Computed values

1. PbP₆N₁₂H₄ in Fmm2, orthorhombic: r2SCAN shifted to the HSE06 gap+SOC RI (long-wavelength limit) 2.01, ε_inf 4.02, index of refraction at 589 nm 2.05, long-wavelength birefringence 0.018, birefringence value (Δn) at λ = 589 nm 0.022, Vd 33
2. K₃Li₂CuF₈ in P3̄m1, trigonal: r2SCAN shifted to the HSE06 gap RI (long-wavelength limit) 1.52, ε_inf 2.32, index of refraction at 589 nm 1.72, long-wavelength birefringence 0.042, birefringence value (Δn) at λ = 589 nm 0.125, direct absorption edge (α = 1 μm⁻¹) 2.19 eV
3. ordered In₀.₁₂₅Ga₀.₈₇₅N in Cm, monoclinic: r2SCAN shifted to the HSE06 gap RI (long-wavelength limit) 2.27, ε_inf 5.16, index of refraction at 589 nm 2.37, long-wavelength birefringence 0.027, birefringence value (Δn) at λ = 589 nm 0.030, direct absorption edge (α = 1 μm⁻¹) 2.72 eV
4. HgNiPuO₆ in C2/c, monoclinic: r2SCAN+U shifted to the HSE06 gap RI (long-wavelength limit) 2.40, ε_inf 5.74, index of refraction at 589 nm 2.65, long-wavelength birefringence 0.390, birefringence value (Δn) at λ = 589 nm 0.499, direct absorption edge (α = 1 μm⁻¹) 2.38 eV
5. BaSeS₃ in P2₁/m, monoclinic: r2SCAN+rVV10 shifted to the HSE06 gap RI (long-wavelength limit) 2.41, ε_inf 5.82, index of refraction at 589 nm 2.63, long-wavelength birefringence 0.471, birefringence value (Δn) at λ = 589 nm 0.692, direct absorption edge (α = 1 μm⁻¹) 2.55 eV
6. alluaudite-type AgMn₃(H₂AsO₄)(AsO₄)₂: r2SCAN+U shifted to the HSE06 gap RI (long-wavelength limit) 1.82, ε_inf 3.31, index of refraction at 589 nm 1.85, long-wavelength birefringence 0.030, birefringence value (Δn) at λ = 589 nm 0.031, Vd 35
7. KCaFeBr5 in C2/c: r2SCAN+U+rVV10 shifted to the HSE06 gap RI (long-wavelength limit) 1.74, ε_inf 3.03, index of refraction at 589 nm 1.78, long-wavelength birefringence 0.018, birefringence value (Δn) at λ = 589 nm 0.019, Vd 30
8. C₈H₁₀Br₃NO₈Pb in P1̄, triclinic: r2SCAN+rVV10 shifted to the HSE06 gap RI (long-wavelength limit) 1.83, ε_inf 3.37, index of refraction at 589 nm 1.88, long-wavelength birefringence 0.211, birefringence value (Δn) at λ = 589 nm 0.247, Vd 23